Formula; Space group; System; Theory; Remark; Result; lab value
Ga2 Mn1 Ni3; #164; (0001) in-plane biaxial strain of -1.5%; hybrid DFT (HSE06); -; net magnetization 1.05 μ_B/atom; -
La1 Pt2 Si2; #139; -; HISS; -; atomic volume 18.1 Å³/atom; -
NaTe; P63/mmc; -; hybrid DFT (HSE06); -; atomic volume 32.4 Å³/atom; -
Ca2 S2 Te2 Th1; #65; -; SevenNet-0 (machine-learned potential); -; formation energy per atom -1.72 eV/atom; -
Ca6AgAuIn4; I4/mmm; -; SOGGA; doubtful: it includes the strain energy of another functional's geometry; formation energy per atom -0.47 eV/atom; -
Cd1 Sb4 Zn1; #7; -; GAM; -; formation energy per atom 0.01 eV/atom; -
InGa4P4Sb; R3m; +6.75% shear strain between [11-20] and [1-100]; DFT (r2SCAN); -; "⟨dNN⟩ 2.389 Å; shortest Ga nearest-neighbour distance 2.343 Å; longest center-to-vertex distance in the Ga coordination polyhedron 2.565 Å"; -
Nb5 Ru1; #123; -0.8% uniaxial deformation along [100]; DFT-PBEsol; -; atomic volume 16.7 Å³/atom; -
Ni1 Pt2 Ti1; #123; using the ZrPt₂Ni cell parameters; SCAN; -; "DOS within ~0.2 eV of EF 0.363 states/eV per atom; mean Fermi speed 2.499 10⁵ m/s; largest on-site spin moment 0.000 μB"; -
Ge1 O8 Sn2 Zn2; #5; -; DFT (r2SCAN); doubtful: the cell and its end members may not have kept one structure; enthalpy of mixing ΔH_mix from the C2/m end members Zn₂Ge₃O₈ and Zn₂Sn₃O₈ 17.26 meV/atom; -
eta-AuSn₄; #68; +1.5% uniaxial deformation along [100]; MVS; -; DOS within ~0.2 eV of EF 0.377 states/eV per atom; -
LaVO4; I41/a; -; DFT-PBEsol; -; calculated smallest direct gap 3.193 eV; -
In4 N2 P1 Sb1; #156; (0001) in-plane biaxial strain of -1%; DFT-PBEsol; doubtful; strain energy 1.521 meV/atom; -
Cs6 O1 S2; #164; -; DFT (r2SCAN); -; atomic volume 36.7 Å³/atom; -
HfWCS; P-6m2; -; DFT-PBEsol; -; bulk modulus B 211 GPa; -
Pd1 Sr2; #139; -; r²SCAN-L; -; "DOS within ~0.2 eV of EF 0.590 states/eV per atom; mean Fermi speed 4.157 10⁵ m/s"; -
Sc2InAlGaN5; Cm; -; SCAN+rVV10; -; calculated band gap 2.28 eV; -
Na2HgSiS2Se2; Fmm2; -; DFT (r2SCAN); without LO-TO splitting; highest-frequency Γ mode without LO–TO splitting 495 cm⁻¹; -
C2 N2 Ta1 Zr3; #187; -; hybrid DFT (HSE06); -; calculated band gap 0.00 eV; -
Ba2AlO3Br; P4/nmm; -; r²SCAN+D3(BJ); without LO-TO splitting; highest-frequency Γ mode without LO–TO splitting 716 cm⁻¹; -
Ag1 O4 Ru1; #82; -; DFT-PBEsol; -; formation energy per atom -0.52 eV/atom; -
Al1 In2 La1 O6; #148; -; TM; doubtful; hole conductivity effective mass (directional harmonic mean) 1.924 m₀; -
Mn4 Ta1 Zr1; #216; -; AM05; -; atomic volume 13.2 Å³/atom; -
As1 Ba2 Ga2 P1 Rh4; #38; -; PET-OMat-S (machine-learned potential); -; "polycrystalline shear wave velocity 2.224 km s⁻¹; Debye temperature ΘD from the average sound velocity 264.2 K"; -
H2 Rb1 Si1; #5; (100) in-plane biaxial strain of -1%; DFT-PBEsol; -; "wavenumber of the lowest-lying optical phonon at the Brillouin zone centre (negative if imaginary) 57.46 cm⁻¹; average high-frequency dielectric constant 3.592; n_avg (long-wavelength limit, mean over directions) 1.895"; -
Nd2PtPdP2; P-6m2; on the lattice of La2PtPdP2; DFT-PBEsol; -; net magnetization 1.07 μ_B/atom; -
indium(III) oxide; #160; -; LAK; -; formation energy per atom -1.93 eV/atom; In2O3 (Ia-3): formation enthalpy = -222.47 kcal/mol (298 K)
Ge1 O4 Ti1; #119; -; DFT (r2SCAN); -; atomic volume 11.0 Å³/atom; -
Mo2 V1 W3; #123; using the VNb₂W₃ cell parameters; DFT (r2SCAN); -; calculated band gap 0.00 eV; -
A15 Nb₃Au; -; (111) in-plane biaxial strain of +1.5%; hybrid DFT (HSE06); without LO-TO splitting; highest-frequency Γ mode without LO–TO splitting 195 cm⁻¹; -
ε-iron monosilicide; #198; -; DFT (LDA); -; relative energy E_rel vs. the CsCl-type polymorph -8.82 meV/atom; -
Hf1 I6 Na2; #148; -; vdW-DF; -; formation energy per atom -1.46 eV/atom; -